DFT results

When Se_{C} in cubic diamond (carbon) (electrically neutral) is calculated with r2SCAN, the shortest Se–C distance around Se (×3) is 1.83 Å, the Se–C bond-stretching stiffness for each of the 3 C atoms closest to Se is 14.6 eV/Å², the d(Se–C) for the 4th nearest C atom is 1.90 Å and the spring constant along the line from selenium to the 4th closest carbon atom is 10.9 eV/Å².